Calculations on thallium hexafluoroaluminate (#148) with AFQMC on cohesion (with the RPA's size correction) yield a cohesive energy from auxiliary-field quantum Monte Carlo of 4.27 eV atom⁻¹ and a relative correlation contribution to the cohesive energy of 32 %. With AFQMC on cohesion (with the RPA's size correction), we obtain for alpha-quartz beryllium difluoride (#152) a cohesive energy from auxiliary-field quantum Monte Carlo of 5.26 eV atom⁻¹ and a relative correlation contribution to the cohesive energy of 19 %. In experiments on BeF2 (phase not stated), the cohesive energy is 5.13 eV per atom (heats of formation). With AFQMC on cohesion (with the RPA's size correction), we obtain for aluminium antimonate (#65) a cohesive energy from auxiliary-field quantum Monte Carlo of 5.23 eV atom⁻¹ and a relative correlation contribution to the cohesive energy of 42.1 %. With AFQMC on cohesion (with the RPA's size correction), we obtain for rutile tin(IV) oxide a cohesive energy from auxiliary-field quantum Monte Carlo of 4.89 eV atom⁻¹ and a relative correlation contribution to the cohesive energy of 45 %. Experimentally, it has a cohesive energy of 4.77 eV per atom (tetragonal, atomization enthalpy at 298 K, thermochemical cycle). With AFQMC on cohesion (with the RPA's size correction), we obtain for double perovskite barium yttrium niobate a cohesive energy from auxiliary-field quantum Monte Carlo of 6.615 eV atom⁻¹ and a relative correlation contribution to the cohesive energy of 36 %. Calculations on aluminum orthoarsenate (#82) with AFQMC on cohesion (with the RPA's size correction) yield a cohesive energy from auxiliary-field quantum Monte Carlo of 5.17 eV atom⁻¹ and a relative correlation contribution to the cohesive energy of 39 %. With AFQMC on cohesion (with the RPA's size correction), we obtain for KMgP (P4/nmm) a cohesive energy from auxiliary-field quantum Monte Carlo of 2.76 eV atom⁻¹ and a relative correlation contribution to the cohesive energy of 42.5 %. Calculations on Bi1 Sb1 Se2 Te1 (#160) with AFQMC on cohesion (with the RPA's size correction) yield a cohesive energy from auxiliary-field quantum Monte Carlo of 2.94 eV atom⁻¹ and a relative correlation contribution to the cohesive energy of 82 %. With AFQMC on cohesion (with the RPA's size correction), we obtain for Ba1 Br1 N1 Sr1 (#160) a cohesive energy from auxiliary-field quantum Monte Carlo of 3.889 eV atom⁻¹ and a relative correlation contribution to the cohesive energy of 43 %. Calculations on SrH(OH) (P4/nmm) with AFQMC on cohesion (with the RPA's size correction) yield a cohesive energy from auxiliary-field quantum Monte Carlo of 3.78 eV atom⁻¹ and a relative correlation contribution to the cohesive energy of 31 %. With AFQMC on cohesion (with the RPA's size correction), we obtain for Y2O2Se (P-3m1) a cohesive energy from auxiliary-field quantum Monte Carlo of 6.816 eV atom⁻¹ and a relative correlation contribution to the cohesive energy of 28 %. With AFQMC on cohesion (with the RPA's size correction), we obtain for BaSn3S4 (R-3m) a cohesive energy from auxiliary-field quantum Monte Carlo of 3.99 eV atom⁻¹ and a relative correlation contribution to the cohesive energy of 51 %. Calculations on zinc-blende AlAs (F-43m) with AFQMC on cohesion (with the RPA's size correction) yield a cohesive energy from auxiliary-field quantum Monte Carlo of 3.90 eV atom⁻¹ and a relative correlation contribution to the cohesive energy of 40.6 %. When AlAs (F-43m) is measured, the cohesive energy is 4.01 eV per atom (zincblende, heat of atomization at 298 K, from thermochemical data). Calculations on Ba2 O8 P2 Sr1 (#166) with AFQMC on cohesion (with the RPA's size correction) yield a cohesive energy from auxiliary-field quantum Monte Carlo of 5.82 eV atom⁻¹ and a relative correlation contribution to the cohesive energy of 34 %. Calculations on barium copper sulfide fluoride (#129) with AFQMC on cohesion (with the RPA's size correction) yield a cohesive energy from auxiliary-field quantum Monte Carlo of 4.608 eV atom⁻¹ and a relative correlation contribution to the cohesive energy of 34 %. With AFQMC on cohesion (with the RPA's size correction), we obtain for Li4 N2 Zn1 (#71) a cohesive energy from auxiliary-field quantum Monte Carlo of 2.93 eV atom⁻¹ and a relative correlation contribution to the cohesive energy of 51.3 %.